Simulation summary

## non-crystalline Ga2O3, O atom (neighbours Ga at 1.90 Å (which has 4 O), Ga at 1.93 Å (5 O), Ga at 1.93 Å (4 O)), undefected host, quenched structure no. 2, broadening width 1 eV, energies corrected to reproduce the experimental peak in ZnO
r²SCAN with a full core hole results
remark: not checked against measurements; a learned potential made the glass
maximum cross-section σ_max of the 1st of 4 O K-edge absorption peaks: 1.43 Mb
O K-edge XAS peak cross-section (peak 2 of 4): 1.12 Mb
oxygen K-edge X-ray absorption cross section at peak 3 of 4: 0.79 Mb
O K-edge absorption cross section at the 4th of 4 peaks: 0.40 Mb

## amorphous indium gallium zinc oxide with an atomic ratio of In:Ga:Zn = 5:1:3, O atom (neighbours Ga at 1.86 Å (which has 4 O), Zn at 1.98 Å (4 O), In at 2.19 Å (6 O), In at 2.21 Å (5 O); 3.99 Å from the defect) at an O vacancy (charge 0; the missing O was bonded to 3 In and 1 Zn; nearest metals In at 1.7 Å, In at 1.9 Å, Zn at 2.2 Å, In at 2.7 Å and In at 3.5 Å), spectral broadening 1 eV, measured ZnO peak used as the energy calibration standard
LAK with a full core hole on r²SCAN geometries results
remark: not checked against measurements; a learned potential made the glass
maximum cross-section σ_max of the 1st of 2 O K-edge absorption peaks: 1.07 Mb
O K-edge XAS peak cross-section (peak 2 of 2): 0.49 Mb

## amorphous indium gallium zinc oxide with an atomic ratio of In:Ga:Zn = 2:2:1, O atom (of a hydroxyl; neighbours Ga at 1.86 Å (which has 4 O), In at 2.31 Å (6 O), Zn at 2.39 Å (5 O); H at 0.973 Å; 0.97 Å from the defect) at interstitial H (charge +1; as a hydroxyl; nearest metals Ga at 2.4 Å, In at 2.5 Å, Zn at 2.8 Å, Ga at 2.9 Å and In at 3.4 Å), spectral broadening 1 eV, measured ZnO peak used as the energy calibration standard
r²SCAN with a full core hole results
remark: not checked against measurements; a learned potential made the glass
maximum cross-section σ_max of the 1st of 3 O K-edge absorption peaks: 1.43 Mb
O K-edge XAS peak cross-section (peak 2 of 3): 0.87 Mb
oxygen K-edge X-ray absorption cross section at peak 3 of 3: 0.88 Mb

## amorphous In-Ga-Zn oxide (In:Ga:Zn = 3:1:2), O atom (neighbours In at 2.09 Å (which has 5 O), In at 2.16 Å (6 O), In at 2.19 Å (6 O); 3.59 Å from the defect) at an O vacancy (charge +2; the missing O was bonded to 2 In and 1 Ga; nearest metals Ga at 2.4 Å, In at 2.6 Å, Ga at 3.2 Å, In at 3.3 Å and Zn at 3.4 Å), 1 eV broadening, energy scale calibrated to ZnO's measured peak
r²SCAN with half a core hole results
remark: not checked against measurements; a learned potential made the glass
maximum cross-section σ_max of the 1st of 2 O K-edge absorption peaks: 1.12 Mb
O K-edge XAS peak cross-section (peak 2 of 2): 0.95 Mb